Computed values

At the r²SCAN+rVV10 level, C7H9NO4S [P-1] shows an electron band mass of 3.50 m0.